* NdAlO3 perovskite, stress-free, space group Pnma, pseudocubic axes a ≤ b ≤ c, single domain at 0 K and fixed strain: PBEsol (remark: functionals give different space groups) lowest principal static permittivity 19.3, middle principal static permittivity 20.4, highest principal static permittivity 26.7